Calculated properties

Within PBE0, CsSbF6 in R-3, #148 is found to have a computed minimum direct energy gap of 7.908 eV.

RuSe2 in Pnnm was studied in DFT-PBEsol, where its computed minimum direct energy gap equals 1.099 eV.

Within PBE0@PBE, BaCaHfZrO6 in I-4 (+1% biaxial strain in the (100) plane, other dimensions held) is found to have a computed minimum direct energy gap of 6.330 eV.

Within PBE0@PBE, GeSi5 in I-4m2, #119 is found to have a computed minimum direct energy gap of 1.740 eV.